DFT results

At the r²SCAN+rVV10 level, a 2D form of trigonal WSSe (No. 164) (thickness of 5 layers) (remark: doubtful) shows a CBM depth below vacuum of 4.3 eV.
According to PBEsol+D3(BJ), zinc-blende gallium antimonide(110) surface (8.6 Å thick film) has a CBM depth below vacuum of 3.9 eV. When it is measured, the electron affinity is 4.06 eV (single crystal, (110) face, photoelectric threshold minus gap).